DFT results

1. CuTa2Sb3 [P-4m2]: SOGGA electronic DOS in a window of about ±0.2 eV centered on the Fermi energy 0.553 states/eV per atom, Voigt–Reuss–Hill shear modulus 85.53 GPa, modulus of elasticity (Hill average) 215.1 GPa, elastic stiffness coefficient c11 213.5 GPa, elastic stiffness coefficient c12 117.4 GPa, elastic stiffness coefficient c13 98.66 GPa
2. WFeIr6 [P4/mmm]: PBEsol total magnetic moment per atom 0.00 μB/atom
3. CeIn2 [Cmmm]: PBEsol (remark: doubtful) electronic DOS in a window of about ±0.4 eV centered on the Fermi energy 2.771 states/eV per atom
4. Ru11Si5 [Pm-3m], at the lattice parameters of Fe11Si5: HISS (remark: doubtful) calculated electronic band gap 0.61 eV
5. AlCoAg14 [Cmmm]: r2SCAN total magnetic moment per atom 0.13 μB/atom
6. La2GaAl2Ge [P-6m2]: r2SCAN formation enthalpy -0.76 eV/atom
7. YI3, sheet, on the lattice of NpI3: EV93 directionally averaged hole effective mass (harmonic mean) 0.722 m_e
8. HfZrAg [P4/nmm]: SG4 (remark: doubtful: it includes the strain energy of another functional's geometry) configurational energy (P4/mmm ordering taken as zero) 1.034 meV per atom
9. ZrNbGaC [P3m1], ordered, space group P3m1, 33% unlike pairs: PBEsol electronic DOS in a window of about ±0.4 eV centered on the Fermi energy 0.349 states/eV per atom, largest normal-mode wavenumber at the simulation cell's Brillouin-zone center 622.2 cm^-1, total energy with respect to the P-6m2 configuration with 33% unlike-atom pairs -1.536 meV per atom
10. Hf2Ni4ZnGa [P-3m1], -1.6% uniaxial strain along [1-100]: PBEsol reflectance R at λ = 589 nm 48.05 %, n(589 nm) 2.711, absorption index k at 589 nm 2.665, n(193 nm) 1.371, absorption index k at 193 nm 2.276
11. Ni3Ag2PtCu9 [Cm]: r2SCAN total magnetic moment per atom 0.10 μB/atom
12. C14H12N2O4 [P-1], -0.8% biaxial strain parallel to (001): PET-OMAD-S+D3(BJ) (machine-learned potential) strain-induced change in total energy 0.043 meV per atom, average in-plane stress (tensile positive) -0.095 GPa
13. Cd4ZnS5 [I-4m2]: HSE06 E_onset (α = 10 μm⁻¹) 3.550 eV, reflectance R at λ = 589 nm 17.58 %, n(589 nm) 2.444, n(193 nm) 3.017, absorption index k at 193 nm 1.200
14. MgMnSe2 [P4/mmm]: PBEsol+DMFT (remark: not the ground state) largest paramagnetic-state d-shell local moment at long times 4.493 μB, largest unscreened (instantaneous) d-shell local moment 4.537 μB
15. C5H4N2O3S2 [P-1], -1.2% biaxial strain parallel to (001): CAM-B3LYP calculated minimum vertical band gap 6.183 eV
16. NTe [Cmcm], started as P21/c: HSE06 (remark: doubtful: it includes the strain energy of another functional's geometry) formation enthalpy 1.01 eV/atom